Formula & Symmetry & System & Method & Remark & Result & lab value \\
\hline
orthorhombic Nb$_2$B$_3$(010)/tetragonal ZnF$_2$(110) & - & - & r2SCAN+rVV10 & this method failed a lab check: work of separation & work of separation 1.61 J/m² & - \\
trigonal Ti$_2$O(0001)/zinc-blende AlSb(110), fit 3 & - & - & r2SCAN+rVV10 & this method failed a lab check: work of separation & work of separation 2.46 J/m² & - \\
Si$_{0.9}$Sr$_{0.1}$O$_{1.9}$/GaN heterojunction & - & - & r²SCAN & a learned potential made the glass & insulator density 2.48 g/cm³; insulator's optical permittivity 2.23 & - \\
tetragonal Sr$_4$P$_2$O(001) covered by cubic CdTe(110) & - & - & r2SCAN+rVV10 with HSE06 band edges & - & valence offset (film less substrate) -0.281 eV; conduction offset (film less substrate) -0.896 eV & - \\
cubic V$_2$ReCo & Fm$\bar{3}$m, cubic & - & r²SCAN & - & net magnetic moment 0.46 μB per atom & - \\
P6/mmm ThNi2(0001) on Fm-3m CaO(100) & - & - & r2SCAN+rVV10 with HSE06 band edges & this method failed a lab check: a barrier's change between two metals on one substrate & electron barrier 2.40 eV; hole barrier 2.91 eV & - \\
α-Ga(001)/cubic GaP(111)B & - & - & r2SCAN+rVV10 & - & shortest distance across 2.37 Å; interface dipole -0.321 eV & - \\
Ni(111) on top of ZrO$_2$(001) (tetragonal zirconia type) & - & - & r2SCAN+rVV10 with HSE06 band edges & - & electron barrier 1.40 eV & Ni on ZrO2: Schottky barrier for electrons 3.2 eV (ALD film on (100) Si, internal photoemission) \\
double perovskite Ca$_3$WO$_6$(001) covered by tetragonal SnF$_4$(001) & - & - & r2SCAN+rVV10 with HSE06 band edges & - & valence offset (film less substrate) -4.44 eV; conduction offset (film less substrate) -3.52 eV & - \\
Re(0001) on Y2SiO5(001) (X2 oxyorthosilicate structure) & - & - & r2SCAN+rVV10 & - & spacing 1.51 Å & - \\
cubic PtAl(111)/cubic BAs(111)A, fit 4 & - & - & r2SCAN+rVV10 & - & shortest distance across 2.19 Å; interface dipole 0.297 eV & - \\
Zr6BeGe2 & P-62m & partner: sapphire(0001) & r²SCAN & - & work of adhesion to sapphire(0001) by r2SCAN 1.85 J/m²; wetting ratio with sapphire(0001) by r2SCAN 0.52 & - \\
trigonal PtSe$_2$(0001)/rhombohedral KLaTe$_2$(11$\bar{2}$0) & - & - & r2SCAN+rVV10 & this method failed a lab check: work of separation & work of separation 0.403 J/m² & - \\
Os on InGaAs2(001) & - & - & r2SCAN with HSE06 band edges & this method failed a lab check: a barrier's change between two contacts on one III–V crystal; this method failed a lab check: a barrier's change between two nitrides or other such compounds on Si or Ge & electron barrier 0.106 eV; hole barrier 0.413 eV & - \\
F-43m GaAs(110) on Fm-3m PbTe(110) & - & - & r2SCAN+rVV10 & - & work of separation 0.424 J/m²; shortest distance across 2.64 Å; interface dipole 0.507 eV & - \\
trigonal Zn$_4$Sb$_2$O$_9$ & P$\bar{3}$c1, trigonal & - & G0W0 from r2SCAN (with r2SCAN's spin-orbit coupling added) & - & theoretical least direct gap by G0W0 with spin-orbit coupling 3.74 eV; theoretical excess of the least direct gap over the band gap by G0W0 with spin-orbit coupling 0.30 eV & - \\